With DFT (r2SCAN), we obtain for HgGeSb$_{2}$(110) surface [I$\bar{4}$2d, No. 122] (9.0 Å thick) an E$_{vac}$ − E$_{VBM}$ of 4.61 eV.

Calculations on AuPd$_{3}$Sb$_{8}$ [R$\bar{3}$, No. 148] with OFR2 (remark: doubtful: it includes the strain energy of another functional's geometry) yield a ΔH$_{f}$ of -0.29 eV atom⁻¹.

With DFT-PBEsol, we obtain for Al$_{2}$Ag$_{2}$Ca [P4/nmm, No. 129] a density of states within about 0.4 eV of the Fermi energy of 0.492 states/eV per atom.

Calculations on a neutral C interstitial in ZnCu$_{4}$Ca$_{2}$Ge$_{3}$ [P$\bar{4}$m2, No. 115] (30-atom cell, chemical potentials of the pure elements) with DFT-PBEsol yield a defect formation enthalpy ΔH$_{f}$ of 3.04 eV.

With SG4, we obtain for CuThAsO(100) surface [P4/nmm, No. 129] (3.9 Å thick) a surface energy per unit area of 1.27 J m⁻².

Calculations on an In-on-Ti substitution (site 2 of 2) in Ti$_{3}$Sr$_{2}$O$_{8}$ [C2/m, No. 12] (1 of 6 replaced) with hybrid DFT (HSE06) (remark: doubtful: it includes the strain energy of another functional's geometry) yield a substitutional energy of 7.50 eV.

Calculations on the (11-20) surface of IrRhZn4Si2 [P-6m2] (6.0 Å film) with hybrid DFT (HSE06) (remark: doubtful: it includes the strain energy of another functional's geometry) yield a surface energy per unit area of 1.57 J m⁻².

With DFT (r2SCAN), we obtain for Ag substituting for Rh (next to 12 Rh) in Rh7Co [Fm-3m] (1 in 28) (remark: not the ground state) a density of states within about 0.4 eV of the Fermi energy of 1.129 states/eV per atom, a spin polarisation of the electronic states near the Fermi level of -8.61 % and a maximum spin magnetic moment on a single atom of 2.361 Bohr magnetons.

Calculations on Sn$_{3}$CdTe$_{4}$ [P4/mmm, No. 123] with HISS (remark: doubtful) yield a density of states within about 0.4 eV of the Fermi energy of 0.092 states/eV per atom.

Calculations on ordered Ga$_{0.25}$Al$_{0.75}$As$_{0.25}$Sb$_{0.75}$ [P3m1, No. 156] with DFT (r2SCAN) yield a calculated gap between the highest occupied and lowest unoccupied levels of 0.000 eV.

Calculations on Au$_{3}$Y$_{2}$Ca(110) surface [P4/mmm, No. 123] (10.1 Å thick) with HSE12s+SOC yield a density of states within about 0.2 eV of the Fermi energy of 0.608 states/eV per atom.

Calculations on a neutral Sr antisite on the Ac site in Ac$_{2}$SrS$_{2}$H$_{4}$ [I4/mmm, No. 139] (cell size N$_{atoms}$ = 45) with DFT-PBEsol yield a calculated maximum bandgap in the neighbourhood of the Fermi energy of 1.146 eV and a calculated gap between the highest occupied and lowest unoccupied levels of 0.000 eV.

With DFT (r2SCAN), we obtain for CdMg$_{2}$S$_{3}$(010) surface [Fdd2, No. 43] (6.0 Å thick) a calculated electronic band gap of 3.10 eV.

With hybrid DFT (HSE06), we obtain for a Pb-on-Al substitution (site 3 of 3) in Al$_{3}$GaSc$_{2}$N$_{6}$ [P4mm, No. 99] (1 of 12 replaced) (remark: doubtful) a calculated maximum bandgap in the neighbourhood of the Fermi energy of 1.044 eV.

Calculations on Zn$_{2}$PbCs$_{2}$S$_{4}$ [C2/m, No. 12] with DFT (r2SCAN) yield a cell volume per atom of 27.9 Å^3/atom.

Calculations on dicopper tin trisulfide(100) surface [Cmc2$_{1}$, No. 36] (17.0 Å thick) with DFT (r2SCAN) yield an avg. NN distance r$_{NN}$ of 2.285 Å, a vertical distance between the film's topmost and bottommost nuclei of 15.59 Å and a minimum interatomic distance of 2.214 Å.